{"formula": "Au3Zr5", "sg": "No. 193", "xc": "DFT (r2SCAN)", "average volume per atom [Å3/atom]": 21}
{"formula": "SnAu3Mg2Y3", "sg": "No. 38", "xc": "DFT (r2SCAN)", "average volume per atom [Å3/atom]": 23}